First-principles data

[rVV10] SnZrS2Se2 (space group C2/m, monoclinic), Sb atom occupying a Sn lattice site, 1/6 substitution: substitution energy E_sub = 0.34 eV
[r²SCAN-L] Hf3ZrS7Te (space group P3m1), Ta substituting for Zr, 1 in 4 (remark: doubtful: it includes the strain energy of another functional's geometry): substitution energy E_sub = 1.77 eV
[MACE-MPA-0 (machine-learned potential)] β-B3Si, Rh atom occupying a Si lattice site (site 1 of 2), 1/8 substitution: substitution energy E_sub = 0.27 eV
[SevenNet-0+D3(BJ) (machine-learned potential)] Rb2SeF4Br2 (space group I4/mmm), Ba substituting for Rb, 1 in 8: substitution energy E_sub = -3.54 eV
[PBEsol] cubic perovskite NbBaO3, Ca atom occupying a Ba lattice site, 1/8 substitution: substitution energy E_sub = 0.80 eV
[SCAN+rVV10] Ga3CuAs2Se2 (space group P-4m2, tetragonal), Bi atom occupying an As lattice site, 1/8 substitution (remark: doubtful: it includes the strain energy of another functional's geometry): substitution energy E_sub = 1.31 eV
[SevenNet-l3i5 (machine-learned potential)] Hf4InN3 (space group P63/mmc), P substituting for N (site 2 of 2), 1 in 18: substitution energy E_sub = 1.44 eV
[PBEsol] HfGeSiN4 (space group I212121), Sb substituting for Si, 1 in 4: substitution energy E_sub = 5.85 eV
[r2SCAN] ZnSr2Ba (space group C2/m, monoclinic), In atom occupying a Zn lattice site, 1/8 substitution: substitution energy E_sub = -0.80 eV
[r²SCAN+rVV10] Zn4CoSc5 (space group P4/mmm, tetragonal), Al atom occupying a Zn lattice site (8-fold site), 1/16 substitution (remark: doubtful: it includes the strain energy of another functional's geometry): substitution energy E_sub = -0.16 eV
[LDA] ZnCdS2 (space group Cm, monoclinic), Bi atom occupying a Cd lattice site (site 1 of 2), 1/8 substitution (remark: doubtful: it includes the strain energy of another functional's geometry): substitution energy E_sub = 2.39 eV
[PET-MAD-S 1.6 (machine-learned potential)] RhIrLaAs2 (space group Cmme, orthorhombic), P atom occupying an As lattice site (4-fold site), 1/12 substitution: substitution energy E_sub = -0.69 eV
[HSE06] HP2-silicon(IV) sulfide, Ir atom occupying a Si lattice site (site 1 of 3), 1/12 substitution: substitution energy E_sub = 3.02 eV
[rMS-RPBEl] Ga4Cr (space group R-3m, rhombohedral), W atom occupying a Cr lattice site, 1/5 substitution (remark: doubtful: it includes the strain energy of another functional's geometry): substitution energy E_sub = 0.40 eV
[MACE-MPA-0 (machine-learned potential)] Y2MnPt3Al4 (space group C222), Tl substituting for Al (site 2 of 3), 1 in 12: substitution energy E_sub = 2.00 eV
[SevenNet-0 (machine-learned potential)] Li5HF4 (space group R-3m, rhombohedral), Zn atom occupying a Li lattice site (site 2 of 3), 1/20 substitution: substitution energy E_sub = 1.40 eV
[PBEsol] FeScSi (space group P4/nmm, tetragonal), Co atom occupying a Fe lattice site, 1/8 substitution: substitution energy E_sub = -0.43 eV
[r²SCAN+SOC] Al3Ga4P7 (space group Imm2, orthorhombic), In atom occupying a Ga lattice site (site 2 of 2), 1/8 substitution: substitution energy E_sub = 0.42 eV
[PBEsol] Sn3In4O12 (space group P1, triclinic), Hg atom occupying an In lattice site (site 3 of 4), 1/8 substitution: substitution energy E_sub = 4.31 eV
[WC] RuO2 (space group P42/mnm), Mo substituting for Ru, 1 in 8 (remark: doubtful: it includes the strain energy of another functional's geometry): substitution energy E_sub = -2.39 eV
[SOGGA11] AlGa3NAs3 (space group Pmm2, orthorhombic), Ti atom occupying a Ga lattice site (site 3 of 3), 1/12 substitution (remark: doubtful: it includes the strain energy of another functional's geometry): substitution energy E_sub = -1.93 eV
[PBEsol] D022 Pd3Nb, Y atom occupying a Nb lattice site, 1/9 substitution: substitution energy E_sub = -1.25 eV
[r2SCAN] Pb4SSeTe2 (space group R-3m, rhombohedral), Cl atom occupying a Se lattice site, 1/4 substitution (remark: doubtful): substitution energy E_sub = -0.07 eV
[mBEEF] Nb2Ni (space group I4/mcm), Zr substituting for Nb, 1 in 16 (remark: doubtful: it includes the strain energy of another functional's geometry): substitution energy E_sub = -0.13 eV
[PET-OMat-S (machine-learned potential)] Be2SSe (space group I-42d, tetragonal), Sb atom occupying a S lattice site, 1/8 substitution: substitution energy E_sub = 3.91 eV
[AM05] SnSiGe2 (space group P-4m2, tetragonal), Pb atom occupying a Si lattice site (site 2 of 2), 1/6 substitution (remark: doubtful: it includes the strain energy of another functional's geometry): substitution energy E_sub = 0.52 eV
[r2SCAN] Ti2ZrCaO7 (space group C2, monoclinic), F atom occupying an O lattice site (site 3 of 4), 1/21 substitution: substitution energy E_sub = 0.58 eV
[OFR2] Al3Ru2 (space group I4/mmm, tetragonal), Cr atom occupying an Al lattice site (next to 6 Al and 8 Ru), 1/15 substitution (remark: doubtful: it includes the strain energy of another functional's geometry): substitution energy E_sub = 1.58 eV
[PET-MAD-S 1.6 (machine-learned potential)] Al2Ga2SrBa (space group P4mm, tetragonal), Ge atom occupying a Ga lattice site (site 1 of 2), 1/8 substitution: substitution energy E_sub = -0.14 eV
[HSE06] Al4Cu4Mo3 (space group Cm, monoclinic), Ag atom occupying a Cu lattice site (site 4 of 4), 1/12 substitution: substitution energy E_sub = 0.90 eV
[MACE-MPA-0 (machine-learned potential)] Ca2B2SiO7 (space group P-421m), Cl substituting for O (next to 2 B), 1 in 28: substitution energy E_sub = 5.49 eV
[SevenNet-l3i5 (machine-learned potential)] Pd3Se4 (space group I41/amd), Te substituting for Se, 1 in 16: substitution energy E_sub = -0.04 eV